First-principles data

compound	symmetry	functional	remark	energy of formation [eV per atom]
orthorhombic Zr3Ga	Pmmn	HSE06	-	-0.31
Ge5S2Se2Te	R3m	HSE06	-	-0.13
ZnCd3STe3	Cm	PBEsol+D3	-	-0.36
tetragonal LaMo2Si2C	P4/mmm	PET-OMAD-S (machine-learned potential)	-	-0.50
hexagonal CoGa2Al6	P-62m	SevenNet-0 (machine-learned potential)	doubtful: it relaxed to a cell whose proportions differ from the given one's by over 8%	-0.20
tetragonal CdGa2GeAs4	I-42m	PBEsol	-	-0.18
inverse Heusler Fe2CoGa	-	BEEF-vdW	-	-0.15
Mg3InAlS6	R3m	r2SCAN+D3(BJ)	-	-1.30
hexagonal V2ZnN	P63/mmc	r2SCAN	-	-0.75
rhombohedral In5Ga2As3Bi4	R3m	vdW-DF3-opt2	doubtful: it includes the strain energy of another functional's geometry	-0.01
tetragonal Ba2MgS2Cl2	I4/mmm	PBEsol+D3(BJ)	-	-2.24
trigonal TiW2	P-3m1	MACE-MPA-0 (machine-learned potential)	-	-0.08
orthorhombic Ba2Ir2RhAuB4	C222	r2SCAN+rVV10	-	-0.36
tetragonal CuAuAgIn	P42/mmc	r2SCAN+SOC	-	-0.06
InGaPSb	R3m	HSE06	-	-0.23
orthorhombic TiNbC2	Pmm2	PBEsol	-	-0.18
CsZnTlH4	I4mm	HSE06	-	0.06
cubic CaScZn4	F-43m	N12	-	-0.23
tetragonal NaBaAgSnSe4	I-4	PBEsol	-	-0.91
Zr2TiSb	P4/mmm	HSE06	doubtful: it includes the strain energy of another functional's geometry	-0.43
hexagonal Zr3C2Si	P63/mmc	r2SCAN+SOC	-	-0.96
K2ThI6	P-31m	MS-B86bl	doubtful: it includes the strain energy of another functional's geometry	-1.39
rhombohedral Cd2Zn5S4Se3	R3m	r2SCAN	-	-0.85
SrCa2N2	P-3m1	SevenNet-0 (machine-learned potential)	-	-0.69